* insertion channel of the gas-phase SiHCl + SiBr$_4$ reaction leading to SiHBrClSiBr$_3$: ωB97M-V//ωB97X-D3(BJ) ΔH$_{rxn}$ at 298 K -190.8 kJ mol⁻¹, Gibbs free energy of reaction at 100 °C and 1 bar -133.5 kJ mol⁻¹, Gibbs free energy of reaction at 200 °C and 1 bar -117.0 kJ mol⁻¹, Gibbs free energy of reaction at 300 °C and 1 bar -100.6 kJ mol⁻¹, Gibbs free energy of reaction at 400 °C and 1 bar -84.1 kJ mol⁻¹
* gas-phase reaction SiH3N(CH3)2 + (CH3)2NNH2 → SiH3NHN(CH3)2 + HN(CH3)2: PW6B95-D3(BJ)//ωB97X-D3(BJ) ΔH$_{rxn}$ at 298 K -1.4 kJ mol⁻¹